DFT results

r2SCAN run on YBiO4 [P2/c] finished: lattice constant a = 5.253 Å, lattice constant b = 5.510 Å, lattice constant c = 5.468 Å, density = 7.617 g/cm³, mean distance to the nearest neighbour = 2.091 Å, β of the conventional cell = 94.48 °
r2SCAN run on (0001)-oriented intermetallic PtAu2 surface [P-3m1], t_film = 14.1 Å finished: surface energy = 0.9 J/m2
HSE06 run on Ga4BP5 [I-4m2], Sb_P (site 2 of 3), substituted fraction x = 1/25 (remark: doubtful: it includes the strain energy of another functional's geometry) finished: substitution energy = 0.8 eV
HSE06 run on Ba4SSe3 [R-3m], Se_S⁰, 32-atom supercell, referenced to the pure elements (remark: doubtful: it includes the strain energy of another functional's geometry) finished: formation energy = 0.0 eV
r2SCAN run on Ga3Al2N2Sb2P [Cm] finished: formation energy = -0.3 eV/atom
HSE06 run on Cu2CdGeS3Te [Cm] finished: shortest distance between two atoms = 2.250 Å
HSE06 run on InGaAl4As6 [Pm], B substituting for Al (site 2 of 4), 1 in 16 (remark: doubtful: it includes the strain energy of another functional's geometry) finished: substitution energy = 2.3 eV
SevenNet-l3i5 (machine-learned potential) run on intermetallic Ta2Ir2Au [P4/mbm] finished: elastic constant C44 = 60.14 GPa, Poisson's ratio (Hill average) = 0.418
SCAN+rVV10 run on B20 ruthenium monosilicide, Ca_Ru, substituted fraction x = 1/16 (remark: doubtful: it includes the strain energy of another functional's geometry) finished: substitution energy = 3.0 eV
r2SCAN run on Rb3MgH5 [I4/mcm], K substituting for Rb (8-fold site), 1 in 12 finished: calculated widest gap near the Fermi level = 3.475 eV, calculated gap between filled and empty levels = 3.475 eV
HSE06 run on scandium palladium arsenide (Sc5Pd2As) [Fmmm], V_Sc⁰ (11-fold site), supercell size: 32 atoms finished: density of states within about 0.4 eV of the Fermi level = 0.602 states/eV per atom
HSE06 run on intermetallic PdAu4Ag3, thin film exposing the (100) face, film thickness ca. 10 Å, Miller indices {110} in the underlying tetragonal lattice, Cu substitution at the outermost Ag positions finished: calculated band gap = 0.0 eV
r2SCAN run on intermetallic HfTa2Mn3, thin film exposing the (110) face, thickness ~9 Å, Co replacing the outermost Mn atoms finished: density of states within about 0.2 eV of the Fermi level = 0.472 states/eV per atom
HSE06 run on (11-20)-oriented vanadium digermanide surface [P6_222], t_film = 4.0 Å (remark: doubtful: it includes the strain energy of another functional's geometry) finished: surface energy = 1.2 J/m2
HISS run on LiBaP [P-6m2], (11-20) surface, 13.1 Å film finished: electron affinity = 1.7 eV
HSE06 run on MgBeSe2 [Cm], (010) surface, 9.6 Å film finished: electron affinity = 2.9 eV
PBEsol run on intermetallic RuCo4Ga3 [P4/mmm] finished: lattice constant a = 2.689 Å, lattice constant c = 12.76 Å, density = 9.825 g/cm³, mean distance to the nearest neighbour = 2.473 Å, mean distance from Ga to its 12 nearest neighbours = 2.541 Å
SevenNet-0 (machine-learned potential) run on Ca6CuPd2Au3 [Cmmm] finished: volume = 23 Å³/atom
r2SCAN run on intermetallic HfZrBi [Pnma] finished: lattice constant a = 7.510 Å, lattice constant b = 3.953 Å, lattice constant c = 9.501 Å
HISS run on (10-10)-oriented intermetallic Sc3Pd2In3 surface [P-62m], t_film = 12.8 Å finished: work function = 3.7 eV
r2SCAN run on LaFeSi3 [I4mm], neutral Fe vacancy, 25-atom cell, from the pure elements finished: formation energy = 1.4 eV
HSE06 run on yttrium indium oxide (Y6In2O) [Fm-3m], V_Y⁰, supercell size: 36 atoms finished: density of states within about 0.4 eV of the Fermi level = 0.758 states/eV per atom
r2SCAN run on intermetallic IrCoCuAl, thin film exposing the (110) face, thickness ~8 Å, Ga replacing the outermost Al atoms finished: net magnetic moment = 0.5 μB/atom
PBEsol run on Nb3Ni5Sb5 [P1], Mo substituting for Nb (site 1 of 2), 1 in 6 finished: substitution energy = 1.5 eV
PBEsol run on rock-salt chromium mononitride [Fm-3m] (remark: not the ground state; doubtful: the k-mesh, or the interpolation on it, may be too coarse) finished: lattice constant a = 4.058 Å; vs measured: a = 4.14 Å (X-ray diffraction)
PBEsol run on lanthanum monosilicide [Cmcm] finished: formation energy = -0.8 eV/atom; vs measured: LaSi (Pnma): formation enthalpy = -130 kJ/mol, or -0.65 eV/atom (298 K)
TM run on Ca4YSe5 [I4/m] finished: density of states within about 0.4 eV of the Fermi level = 0.247 states/eV per atom
MS1 run on niobium tungsten molybdenum sulfide (NbW2MoS8) [Pmm2], V_W⁰ (site 1 of 2), supercell size: 24 atoms finished: density of states within about 0.4 eV of the Fermi level = 0.527 states/eV per atom
HSE12 run on intermetallic W2Co3Pt4 [C2/m] (remark: doubtful) finished: volume = 14 Å³/atom
LDA run on Li3WO3F3 [R3] (remark: doubtful) finished: hole mass (harmonic mean over directions) = 3.149 m_e
r2SCAN run on (10-10)-oriented intermetallic Mn5Ni surface [P-62m], t_film = 3.7 Å finished: work function = 4.4 eV
r2SCAN run on intermetallic Sr2NiCu [R3m], V_Sr⁰ (site 2 of 2), 28-atom supercell, referenced to the pure elements finished: formation energy = 2.2 eV